Simulation summary

DFT-r2SCAN predicts that an interstitial ruthenium atom in Mo3Si (Pm-3n) has a net Bader charge of ruthenium of -1.64 e, an atomic magnetic moment of ruthenium of 0 μ_B, a relaxation volume of 22.4 Å3, a d_min(Ru-Si) of 2.11 Å and a d_min(Ru-Mo) of 2.44 Å.